Computed values

ωB97X-D3(BJ) predicts that the transition state of the gas-phase protolysis HfI4 + CH3CH2OH → Hf(CH3CH2O)I3 + HI (singlet path) has an incipient H–I bond distance of 1.72 Å and a Mayer bond order (MBO) of the H–I bond being formed of 0.76.

ωB97X-V gives the activated complex of the gas-phase reaction in which SiH2Cl2 silylates MoI4 to yield Mo(SiHCl2)I3 and HI (S = 1 pathway) an incipient H–I bond distance of 1.84 Å and a Mayer bond order (MBO) of the H–I bond being formed of 0.47.